1. Ge1 Ni1 Pt2 [Fmmm]: MS1 (remark: doubtful: it includes the strain energy of another functional's geometry) formation energy -0.37 eV atom⁻¹
2. Si7 Sn9 [P3m1], +0.75% (0001) biaxial strain: DFT (r2SCAN) computed band gap Eg 0.00 eV
3. Cd1 S1 [R3m], under 6 GPa pressure: r2SCAN+SOC harmonic mean of the directional hole effective masses 0.419 mₑ; vs experiment: Cd1 S1 (P63mc) at ambient pressure: hole mass 0.8 m_e (density-of-states)
4. Co4 Ga3 Ge1 [R3]: DFT (r2SCAN) (remark: doubtful) volume per atom 12.2 Å³/atom
5. Cu2 W1 Zn1 [P4/mmm]: DFT (LDA) volume per atom 12.5 Å³/atom
6. Pd1 Ta1 V1 [P4mm], under 3 GPa pressure: PET-OMat-S (machine-learned potential) volume per atom 15.4 Å³/atom
7. C1 Ga1 V2 [P63/mmc]: PBEsol+DMFT largest long-lived d-shell local moment in the paramagnetic state 0.140 Bohr magnetons, maximum equal-time d-shell moment 1.794 Bohr magnetons, quasiparticle mass renormalisation 1.212
8. Si2H2Cl4 [P21/c], at 4 GPa: HSE06+D3 lowest zone-center optical phonon frequency (negative if imaginary) 51.75 cm⁻¹
9. Al4 Au3 Ge1 La2 [P-4m2]: DFT (r2SCAN) lattice constant a 4.461 Å, c 10.39 Å, crystallographic density Dx 8.424 g cm⁻³, average nearest-neighbor distance 2.719 Å
10. Au1 Ga4 Pd1 Ti2 [Amm2]: MACE-MPA-0 (machine-learned potential) (remark: doubtful: it relaxed to a cell whose proportions differ from the given one's by over 8%) volume per atom 16.3 Å³/atom
11. CsICl6 [R-3]: hybrid DFT (HSE06) computed band gap Eg 3.30 eV
12. Au1 Ni4 Ti1 [F-43m]: MACE-MPA-0 (machine-learned potential) lowest zone-center optical phonon frequency (negative if imaginary) 91.83 cm⁻¹
13. As2 F2 O6 Ti1 [P-3m1], keeping the TiP2O6F2 lattice: rev-vdW-DF2 (remark: doubtful) harmonic mean of the directional hole effective masses 1.790 mₑ
14. Au3 Si1 Y2 [Pmm2], +1% (100) biaxial strain: DFT (r2SCAN) volume per atom 21.2 Å³/atom
15. In1 S1 Sc3 Te5 [Cm]: hybrid DFT (HSE06) computed smallest direct gap 1.266 eV, harmonic mean of the directional hole effective masses 0.425 mₑ
16. Au4 Co1 S7 Sn2 [C2]: ωB97X (remark: not the ground state) largest local magnetic moment (spin contribution) 2.572 Bohr magnetons
17. Ag1 Li1 Mo1 O4 [I-4]: DFT-PBEsol volume per atom 15.4 Å³/atom
18. NbMnIrAl [F-43m]: r2SCAN+rVV10 DOS near EF (about ±0.2 eV) 0.043 states/eV per atom
19. Br1 H1 [I4mm]: MS2 computed band gap Eg 4.92 eV
20. Al3 As3 Ga4 Sb4 [Imm2]: DFT (r2SCAN) volume per atom 26.4 Å³/atom
21. NiWO4 [P2/c]: DFT-PBEsol (remark: doubtful) harmonic mean of the directional hole effective masses 1.594 mₑ
22. Si10 Ta1 Ti2 V2 [I4/mmm]: DFT-PBEsol DOS near EF (about ±0.4 eV) 0.516 states/eV per atom
23. Cd1 Pb3 Se4 [I4/mmm]: DFT-PBEsol (remark: without LO-TO splitting) highest-frequency Γ mode without LO–TO splitting 148 cm⁻¹
24. LaSnAgN [Cmcm]: DFT (r2SCAN) crystallographic density Dx 7.878 g cm⁻³, average nearest-neighbor distance 2.541 Å, lattice constant a 3.441 Å, unit-cell parameter b 18.37 Å, c 5.062 Å, mean bond length between the Sn site and its 4 nearest neighbours 2.444 Å